DFT results

crystal; symmetry; system; functional; remark; result
Hf2ZrTiN4; P2/m; +2% biaxial strain in the (100) plane, other dimensions held; MACE-MPA-0 (machine-learned potential); -; "elastic strain energy 16.63 meV/atom; average in-plane normal stress (+ tensile, − compressive) 11.20 GPa"
orthorhombic Ti₂PbBaO₆; Amm2, #38; (001) biaxial strain, ε = +0.75%; PET-OMAD-S+D3(BJ) (machine-learned potential); -; "elastic strain energy 1.463 meV/atom; average in-plane normal stress (+ tensile, − compressive) 2.525 GPa"
hexagonal ordered W₀.₅Mo₀.₅S₂; P6̄m2, #187; +1.5% biaxial (0001) strain at constant perpendicular cell length; PBE; doubtful: it includes the strain energy of another functional's geometry; elastic strain energy -6.314 meV/atom
orthorhombic Ti₂S₃O; Amm2, #38; +1.6% uniaxial deformation along [010], cell otherwise fixed; r2SCAN; doubtful: it includes the strain energy of another functional's geometry; elastic strain energy -2.418 meV/atom
chalcopyrite copper indium diselenide; -; (001) biaxial strain, ε = -0.75%; PBEsol; -; "elastic strain energy 0.528 meV/atom; average in-plane normal stress (+ tensile, − compressive) -0.478 GPa"
monoclinic PtSn₂ZrSe₈; C2/m, #12; +4.5% [001]/[010] shear strain; r2SCAN; -; "elastic strain energy 2.628 meV/atom; τ 0.713 GPa"
monoclinic ordered SrGa₁.₅Al₂.₅; P2, #3; uniaxial [001] strain of -3.6%; PET-MAD-S 1.6 (machine-learned potential); -; "elastic strain energy 8.693 meV/atom; σ_uniaxial (tensile > 0) -3.713 GPa"
2H-tungsten diselenide; -; (0001) biaxial strain, ε = +1%; GFN1-xTB (tight binding); -; "elastic strain energy 2.358 meV/atom; average in-plane normal stress (+ tensile, − compressive) 1.954 GPa"
orthorhombic AlInPSb; Pmm2, #25; (010) biaxial strain, ε = +0.75%; SevenNet-l3i5+D3(BJ) (machine-learned potential); -; "elastic strain energy 1.081 meV/atom; average in-plane normal stress (+ tensile, − compressive) 0.851 GPa"
monoclinic CrWB₈; C2/m, #12; +3.6% biaxial (001) strain at constant perpendicular cell length; MACE-MPA-0 (machine-learned potential); -; "elastic strain energy 43.87 meV/atom; average in-plane normal stress (+ tensile, − compressive) 22.32 GPa"
trigonal ZnHgCdS₃; P3m1, #156; (0001) biaxial strain, ε = -3.6%; PBEsol; -; "elastic strain energy 20.39 meV/atom; average in-plane normal stress (+ tensile, − compressive) -3.846 GPa"
SnSiS₂Se₂; -; free-standing 2D crystal, both in-plane lattice constants changed by +3%; LDA; -; "elastic strain energy 20.93 meV/atom; average in-plane stress σ_2D (+ tensile, − compressive) 2.839 N/m"
monoclinic AlGaIn₂O₆; Cm, #8; (001) biaxial strain, ε = +1%; SevenNet-0 (machine-learned potential); -; "elastic strain energy 1.339 meV/atom; average in-plane normal stress (+ tensile, − compressive) 1.792 GPa"
monoclinic Ga₅InN₆; Cm, #8; uniaxial [001] strain of +2%; GFN1-xTB (tight binding); -; "elastic strain energy 2.683 meV/atom; σ_uniaxial (tensile > 0) 3.161 GPa"
monoclinic ordered Sb₂Se₁.₅Te₁.₅; Pm, #6; uniaxial [100] strain of -1%; LDA; -; "elastic strain energy 0.289 meV/atom; σ_uniaxial (tensile > 0) -0.328 GPa"
T-lanthanum cuprate; I4/mmm, #139; +3.6% biaxial (110) strain at constant perpendicular cell length; PET-MAD-S 1.6 (machine-learned potential); -; "elastic strain energy 33.71 meV/atom; average in-plane normal stress (+ tensile, − compressive) 10.34 GPa"
rhombohedral GaInSc₂Se₆; R3, #146; +2% biaxial (0001) strain at constant perpendicular cell length; PBEsol; -; "elastic strain energy 8.755 meV/atom; average in-plane normal stress (+ tensile, − compressive) 2.969 GPa"
Zr2CN; P4/mmm; +0.75% uniaxial strain along [100]; PET-MAD-S 1.6 (machine-learned potential); -; "elastic strain energy 0.699 meV/atom; σ_uniaxial (tensile > 0) 2.452 GPa"
Li2La2Ti3O10; I4/mmm; -0.75% biaxial strain in the (110) plane; PET-OMat-S+D3(BJ) (machine-learned potential); -; "elastic strain energy 0.920 meV/atom; average in-plane normal stress (+ tensile, − compressive) -1.661 GPa"
trigonal ordered Si₀.₅Ge₀.₅; P3m1, #156; uniaxial [11̄00] strain of -0.5%; GFN1-xTB (tight binding); -; "elastic strain energy 0.193 meV/atom; σ_uniaxial (tensile > 0) -0.537 GPa"
HgZnSe2; P3m1; +1% biaxial strain in the (0001) plane; Stillinger-Weber (force field); -; "elastic strain energy 1.746 meV/atom; average in-plane normal stress (+ tensile, − compressive) 1.100 GPa"
orthorhombic tantala; Cmmm, #65; (100) biaxial strain, ε = +2%; PET-OMAD-S (machine-learned potential); -; "elastic strain energy 15.73 meV/atom; average in-plane normal stress (+ tensile, − compressive) 8.909 GPa"
AlBNP; P-6m2; +3% uniaxial strain along [11-20]; RPBE+D3; -; "elastic strain energy 14.28 meV/atom; σ_uniaxial (tensile > 0) 10.51 GPa"
trigonal NiAgCo; P3m1, #156; uniaxial [0001] strain of -1.5%; MACE-MPA-0 (machine-learned potential); -; "elastic strain energy 2.036 meV/atom; σ_uniaxial (tensile > 0) -3.269 GPa"
monoclinic AgAuTe₄; P2/c, #13; uniaxial [010] strain of +0.75%; r2SCAN; -; "elastic strain energy 0.118 meV/atom; σ_uniaxial (tensile > 0) 0.167 GPa"
Sb₂SeTe₂; -; free-standing 2D crystal, uniaxially strained by +0.75% along a shortest lattice vector; r2SCAN; -; "elastic strain energy 0.308 meV/atom; 2D uniaxial stress σ (positive in tension) 0.447 N/m"
monoclinic ordered Ge₀.₅Si₂.₅N₄; Pm, #6; (001) biaxial strain, ε = -1.5%; PET-OMAD-S (machine-learned potential); -; "elastic strain energy 6.478 meV/atom; average in-plane normal stress (+ tensile, − compressive) -6.501 GPa"
orthorhombic Bi₄O₄TeSe; Cmmm, #65; uniaxial [010] strain of -1%; MACE-MPA-0 (machine-learned potential); -; "elastic strain energy 0.530 meV/atom; σ_uniaxial (tensile > 0) -0.861 GPa"
rhombohedral In₂CTe; R3m, #160; (0001) biaxial strain, ε = -1%; PBE; -; "elastic strain energy 2.096 meV/atom; average in-plane normal stress (+ tensile, − compressive) -1.265 GPa"
orthorhombic NiFeSi₂; Pmn2₁, #31; (001) biaxial strain, ε = -1.5%; PET-OMat-S (machine-learned potential); -; "elastic strain energy 5.594 meV/atom; average in-plane normal stress (+ tensile, − compressive) -5.106 GPa"
tetragonal TiZrBa₂O₆; P4mm, #99; +2% biaxial (001) strain at constant perpendicular cell length; PBE; -; "elastic strain energy 11.67 meV/atom; average in-plane normal stress (+ tensile, − compressive) 6.429 GPa"
orthorhombic CuLiS₂; Pnnm, #58; (010) biaxial strain, ε = -3%; PBEsol; -; "elastic strain energy 10.18 meV/atom; average in-plane normal stress (+ tensile, − compressive) -3.385 GPa"